We ran r²SCAN on ReNiSn (space group P-43m) (15 GPa) and found that its reflectance R at λ = 589 nm is 55.30 %, its 589 nm refractive index is 3.900, its k at 589 nm is 3.300, its 193 nm refractive index is 1.732 and its k at 193 nm is 2.402. We ran r²SCAN on Ir2Co3Rh (space group Pmm2) and found that its reflectance R at λ = 589 nm is 69.30 %, its 589 nm refractive index is 3.039, its k at 589 nm is 4.825, its 193 nm refractive index is 1.047 and its k at 193 nm is 1.929.